r²SCAN+D3(BJ) gives HfTi4S3Se7 in P3m1 (-2.4% biaxial strain in the (0001) plane) an a-axis lattice constant of 3.460 Å, a unit-cell parameter c of 30.21 Å, a volumetric mass density of 5.401 g/cm³, an avg. NN distance rNN of 2.500 Å, a minimum first-shell coordination distance d_min of Ti of 2.406 Å and a largest Ti–ligand distance in the first coordination shell of 2.555 Å.
DFT (PBEsol) predicts that Li2CdPb in Fm-3m, no. 225 has a lowest zone-center optical phonon frequency (negative if imaginary) of 72.75 cm^-1.